Task: estimate the HSE06 on r2SCAN geometries result for Cu on Si's site at the C core of the basal 90° Shockley partial in SiC (space group P63mc) (4H polytype, Burgers vector 1/3⟨1-100⟩, line along ⟨11-20⟩, glide plane (0001), core structure: glide set, with the double-period reconstruction, one defect per 12.3 Å of line) (remark: the same calculation in r2SCAN missed its lab check in Si).
Answer: binding energy to the dislocation (positive if they attract, charge -1) 1.66 eV, binding energy to the dislocation (positive if they attract, charge 0) 1.70 eV and binding energy to the dislocation (positive if they attract, charge -2) 1.21 eV